Simulation summary

An O atom (bonded to 1 In and 2 Ga; 2.68 Å from the defect) at interstitial H (charge -1; as a hydroxyl; nearest metals Ga at 2.4 Å, In at 2.6 Å, Ga at 2.9 Å, Ga at 3.0 Å and Ga at 3.1 Å) in amorphous In-Ga-O with In:Ga = 1:1 was studied in HSE06 on r²SCAN geometries (remark: such values missed their lab check; a learned potential made the glass; metals trap two of the electrons, and in HSE06 such forms are almost never as stable as charge +1; includes a lasting rearrangement of the glass), where its quadrupole coupling C_Q of ¹⁷O equals 5.68 MHz.

Within HSE06 on r²SCAN geometries, an O atom (neighbours Zn at 1.91 Å (which has 3 O), Zn at 2.00 Å (5 O), Zn at 2.01 Å (3 O), Zn at 2.14 Å (4 O); 2.72 Å from the defect) at an O vacancy holding two H (charge 0; as two H on metals; the missing O was bonded to 1 In, 1 Ga and 2 Zn; nearest metals Ga at 1.8 Å, Zn at 1.8 Å, Zn at 2.5 Å, In at 2.9 Å and Zn at 3.5 Å) in amorphous multicomponent oxide with In, Ga and Zn cations in a mole ratio of 1:3:6 (remark: such values missed their lab check; a learned potential made the glass; includes a lasting rearrangement of the glass) is found to have a quadrupole coupling C_Q of ¹⁷O of -3.10 MHz and a field-gradient asymmetry η of 0.39.

Within DFT (r2SCAN), an O atom (bonded to 2 In and 1 Zn; to 1 In, 1 Ga and 1 Zn without the defect; 2.08 Å from the defect) at interstitial H (charge -1; as a hydroxyl; nearest metals Ga at 2.3 Å, In at 2.7 Å, In at 2.7 Å, Zn at 3.1 Å and In at 3.2 Å) in amorphous multicomponent oxide with In, Ga and Zn cations in a mole ratio of 3:1:2 (remark: such values missed their lab check; a learned potential made the glass; metals trap two of the electrons, and in HSE06 such forms are almost never as stable as charge +1; includes a lasting rearrangement of the glass) is found to have a quadrupole coupling C_Q of ¹⁷O of 4.43 MHz and a field-gradient asymmetry η of 0.41.

An O atom (bonded to 3 Ga and 1 Zn; to 3 Ga without the defect; 3.79 Å from the defect) at an O vacancy (charge 0; the missing O was bonded to 1 In, 2 Ga and 1 Zn; nearest metals In at 1.2 Å, Ga at 1.7 Å, Ga at 2.3 Å, Zn at 2.6 Å and In at 3.6 Å) in amorphous phase of InGaZnO4 (270 K/ps quench) was studied in DFT (r2SCAN) (remark: such values missed their lab check; a learned potential made the glass), where its quadrupole coupling C_Q of ¹⁷O equals -4.14 MHz and its field-gradient asymmetry η equals 0.77.